Simulation summary

## reaction SiHCl3* → SiHCl2* + Cl* on Si-terminated TaSi2(10-12) precovered with 7.9 Cl per nm², A = 1.53 nm²
rev-vdW-DF2 results
remark: the layer has a lower arrangement that the search missed; the surface itself rearranges; counts from the reactant's rearranged layer; the top may be too high, as its layer is in a higher form than the reactant's; may include a further rebuilding of the surface
Si-Cl bond length in the transition state (breaking bond): 2.25 angstrom
magnitude of the TS imaginary frequency with the slab atoms held fixed: 157 1/cm
Bader charge on the adsorbate in the transition state (net): -0.25 e
E_ZPE(TS) − E_ZPE(IS): -0.07 eV

## SiCl2F2(ads) → SiClF2(ads) + Cl(ads) on HfSi(210) (Si termination, b < c < a setting)
rev-vdW-DF2 results
remark: DFT didn't follow the whole path
Si-Cl bond length in the transition state (breaking bond): 2.05 angstrom
magnitude of the TS imaginary frequency with the slab atoms held fixed: 111 1/cm
Bader charge on the adsorbate in the transition state (net): -0.31 e
E_ZPE(TS) − E_ZPE(IS): -0.03 eV

## reaction SiH3Cl* → SiH3* + Cl* on Ni-terminated δ-Ni2Si(100) (axes b < a < c) precovered with 5.7 Cl per nm², A = 1.05 nm²
rev-vdW-DF2 results
remark: the barrier may be too high, as the path starts above the reactants' lowest state
Si-Cl bond length in the transition state (breaking bond): 2.69 angstrom
magnitude of the TS imaginary frequency with the slab atoms held fixed: 75 1/cm
Bader charge on the adsorbate in the transition state (net): -0.08 e
E_ZPE(TS) − E_ZPE(IS): 0.00 eV

## SiCl4* → SiCl3* + Cl* on Si-terminated C54-TiSi2(111) with 13.2 F/nm² preadsorbed, A = 1.36 nm²
rev-vdW-DF2 results
remark: the layer has a lower arrangement that the search missed; the barrier may be too high, as the path starts above the reactants' lowest state; the surface itself rearranges; counts from the reactant's rearranged layer; the top may be too high, as its layer is in a higher form than the reactant's; the search may have missed a lower arrangement of the layer; may include a further rebuilding of the surface; the layer is metastable
Si-Cl bond length in the transition state (breaking bond): 2.53 angstrom
magnitude of the TS imaginary frequency with the slab atoms held fixed: 108 1/cm
Bader charge on the adsorbate in the transition state (net): -0.30 e
E_ZPE(TS) − E_ZPE(IS): -0.03 eV

## dissociation of adsorbed Si2Cl6 into adsorbed SiCl2SiCl3 and Cl on the Br-covered, Si-terminated NbSi2(10-12) surface (5.2 Br nm⁻²), A = 1.53 nm²
rev-vdW-DF2 results
remark: DFT didn't follow the whole path
Si-Cl bond length in the transition state (breaking bond): 2.20 angstrom
magnitude of the TS imaginary frequency with the slab atoms held fixed: 6 1/cm
Bader charge on the adsorbate in the transition state (net): -0.46 e
E_ZPE(TS) − E_ZPE(IS): -0.03 eV

## the reaction SiCl2F* → SiClF* + Cl* on Si-terminated Mo5Si3(110)
rev-vdW-DF2 results
Si-Cl bond length in the transition state (breaking bond): 2.49 angstrom
magnitude of the TS imaginary frequency with the slab atoms held fixed: 24 1/cm
Bader charge on the adsorbate in the transition state (net): -0.57 e
E_ZPE(TS) − E_ZPE(IS): -0.02 eV

## the reaction SiClF* → SiF* + Cl* on Si-terminated ZrSi2(021) (axes c < a < b)
rev-vdW-DF2 results
remark: the barrier may be too low, as DFT didn't follow the whole path; the saddle is mainly another motion than the bond's breaking
Si-Cl bond length in the transition state (breaking bond): 2.28 angstrom
magnitude of the TS imaginary frequency with the slab atoms held fixed: 18 1/cm
Bader charge on the adsorbate in the transition state (net): -0.42 e
E_ZPE(TS) − E_ZPE(IS): -0.01 eV